DFT results

CuInTiS<sub>4</sub> (Imma)
functional: HSE06+SOC
thermoelectric power of the undoped crystal parallel to the c axis at 300 K: 178 uV/K
thermoelectric power of the undoped crystal parallel to the c axis at 600 K: 202 uV/K
thermoelectric power of the undoped crystal parallel to the c axis at 900 K: 207 uV/K

Bi<sub>2</sub>AsTe (R-3m)
functional: PBEsol+SOC
electron-phonon coupling strength: 0.87
relative contribution of the three lowest phonon branches to λ: 32 %
SC transition temperature (Tc): 3.9 K
T<sub>c</sub>^aniso: 4.1 K
McMillan superconducting critical temperature: 4.1 K
Allen-Dynes superconducting critical temperature: 4.3 K